RPBE run on substitutional Sn on Mo sites at the (112)[1-10] symmetric tilt grain boundary of C11b-MoSi2, one solute atom per 0.82 nm² (remark: not checked against measurements) finished: energy of the solute at its most stable segregation site minus that on a substitutional site in bulk MoSi2 = -2.70 eV
r2SCAN run on Si substituting for Mo at the coincidence interface of tetragonal MoSi2(110) with N-terminated TiN(111), substituting for Mo 0.2 Å from the interface plane, one antisite atom per 0.71 nm², matched at 4:9 surface cells, rotated by 0.1°, TiN strained by 0.9% and 0.6% (remark: not checked against measurements; an idealized interface, with no sites tried inside the TiN; the antisite atom relaxes over 1 Å off that site) finished: energy change on moving the solute from a substitutional site in bulk MoSi2 to the segregation site = -5.84 eV